Simulation summary

r²SCAN ΔSCF gives the metal atom (of those within 4 Å) whose 1s level changes most at an O vacancy (charge +2) in amorphous indium gallium oxide with an atomic In:Ga ratio of 1:1 (remark: not checked against measurements; a learned potential made the glass; some sites aren't minima in HSE06; some sites include a lasting rearrangement of the glass) an In 3d ΔBE spread (1σ over the 27 selected sites that are In) of 0.36 eV.